DFT results

## Ge2ZrSnO6 in R3m, -1% biaxial strain in the (10-10) plane
MACE-MPA-0 (machine-learned potential) results
energy difference ΔE with respect to the unstrained lattice: 1.310 meV/atom
mean in-plane stress σ∥ (positive = tensile): -1.456 GPa

## WSSe, sheet, +3.2% biaxial strain in its plane
Stillinger-Weber (force field) results
energy difference ΔE with respect to the unstrained lattice: 26.94 meV/atom
mean in-plane stress (σxx + σyy)/2 (negative in compression): 4.228 N/m

## ordered Zr₀.₂₅Ti₀.₇₅O₂ in Cm, monoclinic, +3% shear, axes [001] and [010]
PBE results
remark: doubtful: the cells may differ in a second way, such as a distortion that only some of them made, so their differences needn't come from the stated change
energy difference ΔE with respect to the unstrained lattice: 1.486 meV/atom

## L12 NiPt3 in Pm-3m, -3.6% biaxial strain in the (110) plane, other dimensions held
MACE-MPA-0 (machine-learned potential) results
energy difference ΔE with respect to the unstrained lattice: 72.36 meV/atom
mean in-plane stress σ∥ (positive = tensile): -24.36 GPa

## W₂MoS₆ in P3m1, trigonal, biaxially strained by +3% in the (0001) plane
r2SCAN+D3(BJ) results
energy difference ΔE with respect to the unstrained lattice: 28.95 meV/atom
mean in-plane stress σ∥ (positive = tensile): 8.263 GPa

## RbCa₄AsO₃ in P-6m2, hexagonal, uniaxial strain ∥ [0001]: +0.8%
r2SCAN results
energy difference ΔE with respect to the unstrained lattice: 0.216 meV/atom
σ_uniaxial (tensile > 0): 0.382 GPa

## Ge₂CO₆ in C2, monoclinic, biaxially strained by -0.8% in the (001) plane
PBEsol results
energy difference ΔE with respect to the unstrained lattice: 0.594 meV/atom
mean in-plane stress σ∥ (positive = tensile): -0.915 GPa

## WReO₆, freestanding sheet, biaxially strained in plane by +2.4%
PET-MAD-S 1.6 (machine-learned potential) results
energy difference ΔE with respect to the unstrained lattice: 18.56 meV/atom
mean in-plane stress (σxx + σyy)/2 (negative in compression): 6.922 N/m

## TiO₂ in P3₂21, trigonal, +1.6% equibiaxial strain in (0001), other strain components zero
PBE results
energy difference ΔE with respect to the unstrained lattice: 4.602 meV/atom
mean in-plane stress σ∥ (positive = tensile): 2.487 GPa

## Ti₃GeO₈ in Cm, monoclinic, biaxially strained by -3% in the (100) plane
GFN1-xTB (tight binding) results
energy difference ΔE with respect to the unstrained lattice: -5.171 meV/atom
mean in-plane stress σ∥ (positive = tensile): -1.423 GPa

## w-InN, uniaxial strain ∥ [1-100]: +0.75%
r2SCAN results
energy difference ΔE with respect to the unstrained lattice: 0.388 meV/atom
σ_uniaxial (tensile > 0): 1.191 GPa

## In₂GeSiO₇ in Cm, monoclinic, biaxially strained by +1.5% in the (100) plane
PBE results
energy difference ΔE with respect to the unstrained lattice: 3.348 meV/atom
mean in-plane stress σ∥ (positive = tensile): 2.712 GPa